First-principles data

Task: estimate the GW (G0W0 from r2SCAN) result for As2Se3 [R-3m].
Answer: calculated band-gap energy 0.8 eV
Experimentally, As2Se3 (amorphous) has an optical gap of 1.76 eV (Tauc plot).

Task: estimate the r2SCAN+rVV10 result for TlHg2InBr8 [P-1].
Answer: Tl 6s PDOS per atom integrated over occupied states 2.0, centroid of the occupied Tl 6s PDOS (E_VBM = 0) -3.26 eV, Tl 6p PDOS per atom integrated over occupied states 0.8, Hg 5d PDOS per atom integrated over occupied states 10, centroid of the occupied Hg 5d PDOS (E_VBM = 0) -5.98 eV and In 5s PDOS per atom integrated over occupied states 0.9

Q: What does r2SCAN+rVV10 give for Ca5SnSe6 [C2/m]?
A: The elastic tensor component C46 is 13.1 GPa.

Task: estimate the r2SCAN+U result for V7O13 [P1].
Answer: saturation magnetization 0.52 T

Task: estimate the r²SCAN result for Au4GeP10 [R3m].
Answer: Bader volume averaged over Au sites 22.4 Å³, Bader volume averaged over Ge sites 16.9 Å³ and Bader volume averaged over P sites 17.9 Å³

Task: estimate the r²SCAN result for SrAlSi2 [P-3m1].
Answer: real permittivity ε′ at 633 nm 13 and imaginary relative permittivity (2nk) at 633 nm 11

Task: estimate the r²SCAN result for Ti3NiPt2GaAl2 [Amm2].
Answer: total magnetic moment per atom 0.0 μ_B/atom

Q: What does r²SCAN give for CaCrOTe2 [C2/m]?
A: The Te 5p PDOS per atom integrated over occupied states is 4.5 and the occupied Te 5p band center relative to the Fermi level is -2.44 eV.